DFT results

iPr-amd adsorbed on Cu(111), iPr-amd: N,N'-diisopropylacetamidinate | r2SCAN+rVV10//rev-vdW-DF2 (remark: the same calculation in rev-vdW-DF2 missed its lab check) | reaction energy to form it from the gases CH4, NH3 and H2 6.56 eV
amorphous Al2O3 with 7.2×10¹⁴ OH/cm², reaction O-H* + Mo(PhEt)2 → O-Mo(PhEt)(PhEt·H)* (Mo(PhEt)2 = bis(ethylbenzene)molybdenum) at a full inhibitor layer of ethanol (bound by EtOH + OH* → C2H5O* + H2O; 5.4 per nm²), 1.11 nm² cell | r2SCAN+rVV10 (remark: not checked against measurements; a spectator ligand has slipped on or left its metal; crowded by its periodic images; from a constrained structure, not a true saddle; one patch of a glass that a learned potential made; the slab has a lower form) | activation energy from the adsorbed state 3.36 eV
entrance-channel complex of the gas-phase MoCl5 + Si(NH2)(OSiH3)3 → Mo(NHSi(OSiH3)3)Cl4 + HCl reaction, doublet; second reactant: a molecular model of an amino group on oxide; surface modeled: silicon oxynitride | ωB97X-D3(BJ) | H-Cl internuclear distance for the bond formed in going from reactants to products 2.63 Å | H-Cl Mayer bond order (bond formed by the reaction) 0.00
hydroxylated monoclinic HfO2(-111) with terminal and bridging OH densities of 2.3 and 2.3 nm⁻² respectively, band of the Hf-O stretch of OH bonded to two Hf (mixed with the skeletal bend at Hf bonded to three Cl and three O; one mode per cell) at the reacting site before the step O-H* + O-HfCl3* → (O)2HfCl2* + HCl (earlier: HfCl4 binds at O-H and loses Cl as HCl), 1.3 nm² cell | rev-vdW-DF2 (remark: such values missed their lab check in r2SCAN+rVV10; less sure, as it couples to atoms that were held) | band position (harmonic approximation) 421 1/cm